DFT results

We ran r2SCAN+rVV10 on a C atom (in C2H4O; bonded to 3 H and C) of reacted MeCHO (inserted into a surface Si-Si bond) on Cl-terminated Si(100)-(2×1) (one Cl per dimer atom) (coverage 0.85 per nm²) (remark: other products may be lower) and found that its bond length d(C-H) is 1.09 angstrom, its C–C bond length is 1.51 angstrom and its z − z(top heavy atom of the adsorbate-free surface) is 0.9 angstrom.
When a C atom (in C9H21O3Ti; bonded to 3 H and C; one of 6 alike) of the adsorbed product of the step O-H* + Ti(OiPr)4 → O-Ti(OiPr)3* + iPrOH on hydroxylated α-Al₂O₃(0001) surface with 15.3 bridging OH groups per nm² (coverage 0.73 per nm²) is calculated with r2SCAN+rVV10 (remark: the product may have lower forms), the bond length d(C-H) is 1.09 angstrom, the C–C bond length is 1.52 angstrom and the z − z(top heavy atom of the adsorbate-free surface) is 3.4 angstrom.
We ran r2SCAN+rVV10 on a C atom (in C3H8ClOSi; bonded to 2 H and 2 C) of the adsorbed product of the step O-Si(nPr)Cl2* + H2O → O-Si(nPr)Cl(OH)* + HCl (earlier: Si(nPr)Cl3 binds at O-H and loses Cl as HCl) on non-crystalline SiO₂ carrying 4.1 OH per nm² of surface (coverage 0.69 per nm²) (remark: one small patch, and a learned potential made the glass; the surface is metastable, as it has a lower form; the product may have lower forms) and found that its bond length d(C-H) is 1.09 angstrom, its lower end of the C–C bond-length range is 1.52 angstrom, its longest C–C bond length is 1.54 angstrom and its z − z(top heavy atom of the adsorbate-free surface) is 1.4 angstrom.
When a C atom (bonded to 3 H and N; one of 8 alike) of intact adsorbed Zr(NMe2)4 on uncovered (111) face of CoSi₂ with a terminal silicon–cobalt–silicon trilayer (coverage 0.91 per nm²) is calculated with r2SCAN+rVV10, the bond length d(C-H) is 1.09 angstrom, the bond length d(C-N) is 1.48 angstrom and the z − z(top heavy atom of the adsorbate-free surface) is 2.5 angstrom.
When a C atom (bonded to 2 H, O and C) of intact adsorbed EtOH on HfO₂(1̄11) (monoclinic, clean surface) (coverage 0.76 per nm²) is calculated with r2SCAN+rVV10, the bond length d(C-H) is 1.09 angstrom, the bond length d(C-O) is 1.43 angstrom, the C–C bond length is 1.51 angstrom and the z − z(top heavy atom of the adsorbate-free surface) is 1.9 angstrom.
We ran r2SCAN+rVV10 on a C atom (in C8H13Pt; bonded to H and 2 C, and to 2 Mo of the surface) of the adsorbed product of the step Pt(MeCp)Me3 → Pt(MeCp)Me2* + Me* on clean Mo(110) (coverage 0.89 per nm²) (remark: the product may have lower forms) and found that its bond length d(C-H) is 1.09 angstrom, its lower end of the C–C bond-length range is 1.50 angstrom, its longest C–C bond length is 1.53 angstrom, its shortest C(adsorbate)–Mo(surface) bond length is 2.26 angstrom, its longest C–Mo(surf) bond length is 2.41 angstrom and its z − z(top heavy atom of the adsorbate-free surface) is 2.0 angstrom.
We ran r2SCAN+rVV10 on a C atom (in C2H6In; bonded to 3 H and In; one of 2 alike) of the adsorbed product of the step InMe3 → InMe2* + Me* on bare Ru(0001) (coverage 0.99 per nm²) (remark: the product may have lower forms) and found that its bond length d(C-H) is 1.09 angstrom, its bond length d(C-In) is 2.19 angstrom and its z − z(top heavy atom of the adsorbate-free surface) is 3.6 angstrom.